Calculated properties

[RPBE on rescaled r²SCAN geometries] niobium disilicide (space group P6222), neutral Si vacancy defect (VSi), removed Si referred to the pure element (remark: not checked against measurements): defect formation energy = 2.31 eV
[r2SCAN] TiTaN2 (space group I41/amd), neutral N vacancy, removed N referred to the pure element (remark: not checked against measurements; the real crystal is probably full of vacancies, unlike this ideal one): defect formation energy = 1.75 eV
[PBEsol on rescaled r²SCAN geometries] Ta4N5 (space group I4/m), neutral N vacancy defect (VN), the lowest of the inequivalent N sites, removed N referred to the pure element (remark: not checked against measurements): defect formation energy = 2.93 eV